compound	symmetry	case	theory	remark	result
monoclinic Ga2O3	-	hydrogen-lithium pair (H_i–Li_Ga), charge 0, spin 1/2, on the Ga site with 4 O at a mean 1.84 Å, about C1 symmetry, nucleus: Li with 4 O at 1.79 to 2.01 Å, part of the defect, 1.9 Å from the atom with the most spin	DD-PBE0 on HSE06 geometries	the sign means little, as η is near 1	nuclear quadrupole coupling constant of lithium-7 0.21 MHz
ZnTe	#216	manganese on the zinc site (MnZn)	r2SCAN+rVV10	-	no. of unpaired electrons for defect charge 0 5; on-site magnetic moment of Mn in the 0 charge state, integrated over the PAW sphere 4.34 μB
Sn substituting for Al at the Σ3 (111)[1-10] symmetric tilt grain boundary in CsCl-type RuAl	-	segregant areal density 1.62 nm^-2	r2SCAN meta-GGA	not checked against measurements	E_seg at the most stable site vs. the same site type in bulk RuAl (negative if bound) -0.29 eV
HfO2	#29	nitrogen on the oxygen site (NO), oxygen site having 3 hafnium neighbours, mean distance 2.10 Å, excess of spin-up over spin-down worth 0 μB at charge +3 and 1 μB at charge +2	r2SCAN meta-GGA	it has rearranged away from the named sites; from an extrapolated curve; such values missed their lab check	reorganization energy in charge state +3, from the optimized geometry of charge state +2 1.73 eV
Sn-substituted 2H-MoSe2 (P63/mmc, 4.17% of Mo replaced, N_Sn = 6.7×10²⁰ cm⁻³)	-	neutral dopants periodically arranged in the layered bulk, cell fixed to the undoped r2SCAN+rVV10 one, spin-orbit interaction omitted	TASK on r2SCAN+rVV10 geometries	not checked against measurements	calculated average minority-spin in-gap impurity band energy relative to the VBM 0.36 eV; calculated lowest energy of the in-gap impurity band in the minority-spin channel with respect to the valence band edge 0.03 eV; calculated in-gap IB maximum, E_max − Ev (minority spin) 0.54 eV; occupied fraction of the minority-spin impurity band in the gap 33 %; in-gap IB weight on Sn (minority spin, ↓) 2 %; projection of the spin-down (minority) in-gap impurity band onto the atoms adjacent to Sn 6 %
AlI3_ad on the RhAl(110) facet terminated by both Al and Rh and already bearing PF3 at a surface density of 3.0 nm⁻²	-	lateral cell area: 1.01 nm²	rev-vdW-DF2	a bond is so stretched that an adsorbate may be little more than its pieces; an adsorbed state may be short-lived; it may split as it lands	total net Bader charge summed over the adsorbate atoms 0.28 e; adsorption-induced work function change -0.13 eV; highest harmonic wavenumber of the adsorbate 418 1/cm
wurtzite AlN	#186	cadmium on the aluminum site (CdAl), charge 0, spin 1/2, about C3v symmetry, nucleus: N with 3 Al at 1.83 to 1.87 Å and 1 Cd at 2.12 Å, 3.49 Å from the atom with the most spin, mean of 3 alike	r2SCAN on HSE06 geometries	in a test radical the isotropic part was over 25% off the all-electron value	isotropic ¹⁴N hfcc 2.63 MHz; dipolar hyperfine coupling T of ¹⁴N (A∥ = A_iso + 2T) 3.33 MHz
homogeneous gas reaction in which RuCl4 and Zn(C2H5)2 swap ligands to yield Ru(C2H5)Cl3 and Zn(C2H5)Cl	-	-	r2SCAN-D4 on a saddle from the learned potential OrbMol-v2	not checked against measurements; DFT didn't confirm this saddle; a ground state's spin is unsure	electronic energy of the singlet transition state relative to the separated reactants -24.2 kJ mol⁻¹
splitting of BHOC(CH3)(CHC(CH3)(O))* on Pt(111) into co-product adsorbates acetylacetonate (acac*) and BH*	-	acac: acetylacetonate	r2SCAN+rVV10//rev-vdW-DF2	the same calculation in rev-vdW-DF2 missed its lab check	reaction barrier measured from the adsorbed reactant 1.05 eV
Cd(OH)(H2O)2-SH + Br2 reaction in water (Cd–S bond oxidation, cluster model of CdS)	-	3 additional explicit water molecules, 1 M etchant, stepwise oxidation	PBE0-D3(BJ)/SMD//B3LYP-D4	this method missed its lab check; the change with temperature is unreliable; the metal has fewer neighbors than in many solids, so may react far more easily than its film; the metal may hold too few waters; ωB97M-V's barriers on metals are below measured ones	log10 of the Eyring rate constant per bond (s⁻¹) at 80 °C and 1 M etchant 5.7
amorphous-phase HfOF2	-	reaction HfI3* + F* + SiI4(g) → HfI4* + SiFI3(g) at a top Hf atom (originally bonded to 6 F), A = 1.39 nm² per surface cell	HSE06-D3(BJ)//r2SCAN+rVV10	not checked against measurements; a state may be metastable; one site of one small amorphous model	reaction energy for uptake of the ligand 0.20 eV
a-GaZnO (Ga:Zn = 2:1)	-	Ga atom (bonded to 4 O; 2.26 Å from the defect) at an O vacancy holding two H (charge 0; as two H on metals; the missing O was bonded to 2 Ga and 1 Zn; nearest metals Ga at 2.0 Å, Zn at 2.0 Å, Ga at 2.3 Å, Ga at 3.2 Å and Ga at 3.2 Å)	r2SCAN meta-GGA	not checked against measurements; a learned potential made the glass; with the core hole its sign may differ	initial-state Ga 1s core-level binding energy shift relative to the Ga average in the defect-free film 0.48 eV; defect-induced initial-state shift in the Ga 1s binding energy of the same atom 0.85 eV